## h-BN in P63/mmc, Mg on B's site next to interstitial H, at the measured lattice, charge 0, atom: Mg with 4 N at 1.91 to 2.16 Å and 1 H at 2.00 Å, part of the defect
PBEsol ΔSCF on r2SCAN geometries results
remark: such values missed their lab check, which had only other elements; the frozen core may make Mg's shifts 10 to 20% too large
Mg 2p core-level shift with respect to Mg_B in the -1 charge state: 2.36 eV